Calculated properties

- gaseous WCl2(OH)4: PBE0-D3(BJ) shortest W-Cl distance (centre to ligand) 2.369 Å, longest W-Cl distance (centre to ligand) 2.403 Å, shortest W-O distance (centre to ligand) 1.849 Å, longest W-O distance (centre to ligand) 1.869 Å, intrinsic atomic orbital charge on the central W 1.92 e, Bader charge on the central W 3.10 e
- gaseous WCl5(PMe3): PBE0-D3(BJ) shortest W-Cl distance (centre to ligand) 2.275 Å, longest W-Cl distance (centre to ligand) 2.326 Å, W-P distance (centre to ligand) 2.580 Å, intrinsic atomic orbital charge on the central W 1.17 e, Bader charge on the central W 2.27 e
- gaseous WCl5(SMe2)⁻, triplet, anion of: pentachloro(dimethyl sulfide)tungsten: ωB97X-D3(BJ) shortest W-Cl distance (center to ligand) 2.350 Å, longest W-Cl distance (center to ligand) 2.379 Å, W-S distance 2.542 Å, smallest Cl-W-Cl angle 90 degrees, largest Cl-W-Cl angle 175 degrees, smallest Cl-W-S angle 87 degrees
- gaseous WCl4Br⁻, triplet, anion of: bromotetrachlorotungsten: ωB97X-D3(BJ) shortest W-Cl distance (center to ligand) 2.280 Å, longest W-Cl distance (center to ligand) 2.387 Å, W-Br distance 2.536 Å, smallest Br-W-Cl angle 90 degrees, largest Br-W-Cl angle 180 degrees, smallest Cl-W-Cl angle 90 degrees
- gaseous WCl5(PMe3)⁺, singlet, cation of: pentachloro(trimethylphosphine)tungsten: ωB97X-D3(BJ) shortest W-Cl distance (center to ligand) 2.226 Å, longest W-Cl distance (center to ligand) 2.271 Å, W-P distance 2.594 Å, smallest Cl-W-Cl angle 88 degrees, largest Cl-W-Cl angle 165 degrees, smallest Cl-W-P angle 78 degrees
- gaseous WCl5(SMe): PBE0-D3(BJ) shortest W-Cl distance (centre to ligand) 2.272 Å, longest W-Cl distance (centre to ligand) 2.305 Å, W-S distance (centre to ligand) 2.333 Å, intrinsic atomic orbital charge on the central W 1.26 e, Bader charge on the central W 2.48 e
- gaseous WCl5(C2H4): PBE0-D3(BJ) shortest W-Cl distance (centre to ligand) 2.249 Å, longest W-Cl distance (centre to ligand) 2.322 Å, W-C distance (centre to ligand) 2.638 Å, intrinsic atomic orbital charge on the central W 1.26 e, Bader charge on the central W 2.32 e
- gaseous WCl5(NHMe), name: pentachloro(methylamido)tungsten: ωB97X-D3(BJ) shortest W-Cl distance (center to ligand) 2.276 Å, longest W-Cl distance (center to ligand) 2.307 Å, W-N distance 1.926 Å, smallest Cl-W-Cl angle 85 degrees, largest Cl-W-Cl angle 171 degrees, smallest Cl-W-N angle 84 degrees
- gaseous WCl5(OH2)⁺, singlet, cation of: aquapentachlorotungsten: ωB97X-D3(BJ) (remark: a structure keeps a stray imaginary mode) shortest W-Cl distance (center to ligand) 2.170 Å, longest W-Cl distance (center to ligand) 2.241 Å, W-O distance 2.260 Å, smallest Cl-W-Cl angle 89 degrees, largest Cl-W-Cl angle 169 degrees, smallest Cl-W-O angle 79 degrees
- gaseous WCl2Br3, name: tribromodichlorotungsten: ωB97X-D3(BJ) shortest W-Cl distance (center to ligand) 2.214 Å, longest W-Cl distance (center to ligand) 2.296 Å, shortest W-Br distance (center to ligand) 2.383 Å, longest W-Br distance (center to ligand) 2.438 Å, smallest Br-W-Br angle 89 degrees, largest Br-W-Br angle 118 degrees
- gaseous WCl5(SH), name: pentachloro(sulfanyl)tungsten: ωB97X-D3(BJ) shortest W-Cl distance (center to ligand) 2.266 Å, longest W-Cl distance (center to ligand) 2.302 Å, W-S distance 2.342 Å, smallest Cl-W-Cl angle 85 degrees, largest Cl-W-Cl angle 168 degrees, smallest Cl-W-S angle 78 degrees
- gaseous [WCl5]2: PBE0-D3(BJ) (remark: a ground state's spin is unsure) shortest W-Cl distance (centre to ligand) 2.256 Å, longest W-Cl distance (centre to ligand) 2.515 Å, intrinsic atomic orbital charge on the central W 1.22 e, Bader charge on the central W 2.34 e, distance between the two central atoms 3.800 Å